| compound | case | functional | remark | defect charge q stable over the whole In0.5Ga0.5As bandgap [e] |
|---|---|---|---|---|
| Ga dangling bond (backed by two As and one O) with Mg in place of the Ga near the interface of Al2O3 on cation-terminated In0.5Ga0.5As(001) | 0.4 Å into In0.5Ga0.5As from interface 1 (cation-terminated top (001) face of In0.5Ga0.5As, in contact with Al2O3) | r2SCAN | one site in one model; shallow levels aren't counted | 0.00 |